First-principles data

FrRbK₂OBr₂ in #107
functional: PBEsol
formation energy: -1.5 eV per atom

chlorine (Cl) in #64, at 2 GPa
functional: r2SCAN+D3(BJ)
lowest optical phonon at the zone centre (negative if imaginary): 58.48 cm⁻¹

BeHg₄SSe₄ in #160
functional: PBEsol
remark: without LO-TO splitting
highest zone-center phonon frequency: 517 cm⁻¹

Nb₄ZrS₉Te in #156
functional: rVV10
elastic constant C33: 52.17 GPa
elastic constant C44: 13.55 GPa
Poisson's ratio (Hill average): 0.243